Simulation summary

Tl2CrU2S6 in No. 12; r2SCAN+rVV10; magnetic moment per atom: 0.73 Bohr magnetons per atom
Ba2MgPt4Ga3 in No. 115; r2SCAN meta-GGA; real part of the relative permittivity at 633 nm: -4.9; optical dielectric constant (imaginary part, 633 nm): 15
SrAl in No. 63; r2SCAN meta-GGA; width of the hyperbolic region: 0.00 eV; mean ε2 over 800–2500 nm (interband only, no Drude term): 19
Sr2PbNiO5 in No. 36; r2SCAN+U; mean Bader charge on strontium atoms: 1.59 e; mean Bader charge on lead atoms: 1.98 e; mean Bader charge on nickel atoms: 1.23 e; mean Bader charge on oxygen atoms: -1.28 e